First-principles data

V3CuN in Pm-3m (on the lattice of Co3CuN) was studied in HSE (remark: without LO-TO splitting), where its highest-frequency Γ mode without LO–TO splitting equals 893 cm^-1.
V5Ru in Cmmm (+1.5% biaxial strain in the (100) plane) was studied in HISS+SOC, where its calculated bandgap energy equals 0.0 eV.